DFT results

r2SCAN run on amorphous In-Ga-O with In:Ga = 1:2, Ga atom (bonded to 4 O at 1.77 to 1.91 Å), melt-quench model no. 5, without defects (remark: such values missed their lab check; a learned potential made the glass) finished: quadrupole coupling C_Q of ⁷¹Ga = 24.5 MHz, field-gradient asymmetry η = 0.38
LAK on r2SCAN geometries run on amorphous Ga-Zn-O with Ga:Zn = 1:1, Ga atom (bonded to 4 O; 2.65 Å from the defect) at interstitial H (charge +1; as a hydroxyl; nearest metals Zn at 2.2 Å, Zn at 2.5 Å, Ga at 2.7 Å, Zn at 2.7 Å and Ga at 2.8 Å) (remark: such values missed their lab check; a learned potential made the glass; includes a lasting rearrangement of the glass) finished: quadrupole coupling C_Q of ⁷¹Ga = -24.8 MHz
HSE06 on r2SCAN geometries run on amorphous In-Ga-Zn oxide (In:Ga:Zn = 1:4:1), Ga atom (with a share of the trapped electrons; neighbours O at 1.89, 1.94 and 2.01 Å; nearest metal Ga at 2.56 Å; 1.5 Å from the defect) at an O vacancy holding one H (charge -1; as H on metal; the missing O was bonded to 3 Ga and 1 Zn; nearest metals Ga at 1.5 Å, Ga at 1.8 Å, Zn at 2.2 Å, Ga at 2.4 Å and Zn at 3.4 Å) (remark: such values missed their lab check; a learned potential made the glass; it may ionize in a larger cell; metals trap two of the electrons, and in HSE06 such forms are almost never as stable as charge +1) finished: quadrupole coupling C_Q of ⁷¹Ga = 27.9 MHz, field-gradient asymmetry η = 0.59
LAK on r2SCAN geometries run on amorphous Ga-Zn-O with Ga:Zn = 2:1, Ga atom (neighbours O at 1.84, 1.90, 2.04 and 2.18 Å; H at 1.55 Å; nearest metal Ga at 2.85 Å; 1.55 Å from the defect) at an O vacancy holding one H (charge -1; as H on metal; the missing O was bonded to 3 Ga; nearest metals Ga at 1.7 Å, Ga at 1.8 Å, Ga at 2.2 Å, Zn at 2.9 Å and Ga at 3.1 Å) (remark: such values missed their lab check; a learned potential made the glass; metals trap two of the electrons) finished: quadrupole coupling C_Q of ⁷¹Ga = 25.7 MHz, field-gradient asymmetry η = 0.46
r2SCAN run on amorphous In-Ga-Zn oxide (In:Ga:Zn = 1:3:2), Ga atom (bonded to 5 O; 3.22 Å from the defect) at an O vacancy (charge 0; the missing O was bonded to 1 Ga and 3 Zn; nearest metals Zn at 1.2 Å, Ga at 1.4 Å, Zn at 3.0 Å, Zn at 3.2 Å and Ga at 3.2 Å) (remark: such values missed their lab check; a learned potential made the glass; includes a lasting rearrangement of the glass) finished: quadrupole coupling C_Q of ⁷¹Ga = -15.9 MHz, field-gradient asymmetry η = 0.61
r2SCAN run on amorphous In-Ga-Zn oxide (In:Ga:Zn = 2:3:1), Ga atom (bonded to 5 O at 1.85 to 2.29 Å), defect-free, quenched sample 8 (remark: such values missed their lab check; a learned potential made the glass) finished: quadrupole coupling C_Q of ⁷¹Ga = 25.9 MHz, field-gradient asymmetry η = 0.39
r2SCAN run on amorphous Ga-Zn oxide (Ga:Zn = 5:1), Ga atom (bonded to 4 O; 3.28 Å from the defect) at an O vacancy (charge 0; the missing O was bonded to 3 Ga; nearest metals Ga at 1.6 Å, Ga at 1.7 Å, Ga at 2.3 Å, Ga at 3.2 Å and Ga at 3.3 Å) (remark: such values missed their lab check; a learned potential made the glass; includes a lasting rearrangement of the glass) finished: quadrupole coupling C_Q of ⁷¹Ga = -20.1 MHz, field-gradient asymmetry η = 0.27
LAK on r2SCAN geometries run on amorphous In-Ga-O with In:Ga = 1:5, Ga atom (with a share of the trapped electrons; neighbours O at 1.89, 1.95 and 1.98 Å; nearest metal Ga at 2.59 Å; 1.41 Å from the defect) at an O vacancy (charge 0; the missing O was bonded to 3 Ga; nearest metals Ga at 1.4 Å, Ga at 1.6 Å, Ga at 2.8 Å, Ga at 3.2 Å and Ga at 3.4 Å) (remark: such values missed their lab check; a learned potential made the glass) finished: quadrupole coupling C_Q of ⁷¹Ga = -22.3 MHz, field-gradient asymmetry η = 0.64
LAK on r2SCAN geometries run on amorphous In-Ga-O with In:Ga = 3:1, Ga atom (bonded to 4 O; 3.95 Å from the defect) at interstitial H (charge -1; as H on metal; nearest metals In at 1.8 Å, In at 1.9 Å, Ga at 2.8 Å, In at 3.1 Å and In at 3.4 Å) (remark: such values missed their lab check; a learned potential made the glass; usually not the lowest form at this charge) finished: quadrupole coupling C_Q of ⁷¹Ga = 22.4 MHz
HSE06 on r2SCAN geometries run on amorphous indium gallium zinc oxide with an atomic ratio of In:Ga:Zn = 2:1:3, Ga atom (bonded to 4 O; 2.91 Å from the defect) at an O vacancy holding one H (charge -1; as H on metal; the missing O was bonded to 2 In and 2 Zn; nearest metals In at 1.4 Å, In at 2.3 Å, Zn at 2.4 Å, Zn at 3.1 Å and Zn at 3.1 Å) (remark: such values missed their lab check; a learned potential made the glass; it may ionize in a larger cell; metals trap two of the electrons, and in HSE06 such forms are almost never as stable as charge +1) finished: quadrupole coupling C_Q of ⁷¹Ga = 20.2 MHz
HSE06 on r2SCAN geometries run on amorphous Ga2O3, Ga atom (bonded to 4 O; 3.06 Å from the defect) at an O vacancy holding two H (charge +2; as one H on metal and a hydroxyl; the missing O was bonded to 3 Ga; nearest metals Ga at 1.8 Å, Ga at 1.9 Å, Ga at 2.3 Å, Ga at 3.0 Å and Ga at 3.7 Å) (remark: such values missed their lab check; a learned potential made the glass) finished: quadrupole coupling C_Q of ⁷¹Ga = -16.8 MHz
r2SCAN run on amorphous In-Ga-Zn oxide (In:Ga:Zn = 3:2:1), Ga atom (bonded to 5 O at 1.87 to 2.01 Å), defect-free, quenched sample 5 (remark: such values missed their lab check; a learned potential made the glass) finished: quadrupole coupling C_Q of ⁷¹Ga = -11.1 MHz, field-gradient asymmetry η = 0.35
HSE06 on r2SCAN geometries run on low-density amorphous InGaZnO4 (5.24 g/cm³), Ga atom (bonded to 4 O; 3.74 Å from the defect) at interstitial H (charge -1; as a hydroxyl; nearest metals Zn at 2.6 Å, In at 2.7 Å, Ga at 3.4 Å, Ga at 3.5 Å and Zn at 3.6 Å) (remark: such values missed their lab check; a learned potential made the glass; metals trap two of the electrons, and in HSE06 such forms are almost never as stable as charge +1; includes a lasting rearrangement of the glass; the sign means little, as η is near 1) finished: quadrupole coupling C_Q of ⁷¹Ga = 14.9 MHz
LAK on r2SCAN geometries run on amorphous Ga-Zn-O with Ga:Zn = 1:2, Ga atom (bonded to 4 O; 3.12 Å from the defect) at interstitial H (charge -1; as H on metal; nearest metals Ga at 1.5 Å, Ga at 2.6 Å, Zn at 2.9 Å, Zn at 3.0 Å and Ga at 3.1 Å) (remark: such values missed their lab check; a learned potential made the glass; usually not the lowest form at this charge; includes a lasting rearrangement of the glass; the sign means little, as η is near 1) finished: quadrupole coupling C_Q of ⁷¹Ga = 12.7 MHz
r2SCAN run on amorphous Ga-Zn oxide (Ga:Zn = 1:5), Ga atom (bonded to 4 O at 1.82 to 1.89 Å) (the higher in coupling of 2 such), defect-free, quenched sample 7 (remark: such values missed their lab check; a learned potential made the glass) finished: quadrupole coupling C_Q of ⁷¹Ga = 12.9 MHz, field-gradient asymmetry η = 0.79
r2SCAN run on amorphous indium gallium zinc oxide with an atomic ratio of In:Ga:Zn = 1:2:1, Ga atom (bonded to 4 O; 4.00 Å from the defect) at interstitial H (charge -1; as a hydroxyl; nearest metals Ga at 2.3 Å, Ga at 2.4 Å, In at 2.5 Å, Ga at 2.6 Å and In at 2.9 Å) (remark: such values missed their lab check; a learned potential made the glass; metals trap two of the electrons, and in HSE06 such forms are almost never as stable as charge +1; includes a lasting rearrangement of the glass) finished: quadrupole coupling C_Q of ⁷¹Ga = 12.9 MHz, field-gradient asymmetry η = 0.75
LAK on r2SCAN geometries run on amorphous indium gallium zinc oxide with an atomic ratio of In:Ga:Zn = 10:1:1, Ga atom (with a share of the trapped electrons; neighbours O at 1.82, 1.85 and 1.88 Å; nearest metal In at 2.69 Å; 4.02 Å from the defect) at interstitial H (charge -1; as a hydroxyl; nearest metals In at 2.6 Å, In at 2.6 Å, In at 2.8 Å, In at 2.9 Å and Zn at 2.9 Å) (remark: such values missed their lab check; a learned potential made the glass; metals trap two of the electrons, and in HSE06 such forms are almost never as stable as charge +1; includes a lasting rearrangement of the glass) finished: quadrupole coupling C_Q of ⁷¹Ga = 14.2 MHz, field-gradient asymmetry η = 0.29
LAK on r2SCAN geometries run on amorphous In-Ga-O with In:Ga = 2:1, Ga atom (bonded to 4 O; 1.99 Å from the defect) at an O vacancy (charge 0; the missing O was bonded to 2 In and 1 Ga; nearest metals In at 1.7 Å, In at 1.9 Å, Ga at 2.0 Å, In at 3.6 Å and In at 3.8 Å) (remark: such values missed their lab check; a learned potential made the glass) finished: quadrupole coupling C_Q of ⁷¹Ga = 22.8 MHz
HSE06 on r2SCAN geometries run on amorphous indium gallium zinc oxide with an atomic ratio of In:Ga:Zn = 2:1:1, Ga atom (bonded to 5 O at 1.85 to 1.98 Å), melt-quench model no. 8, without defects (remark: such values missed their lab check; a learned potential made the glass) finished: quadrupole coupling C_Q of ⁷¹Ga = 9.3 MHz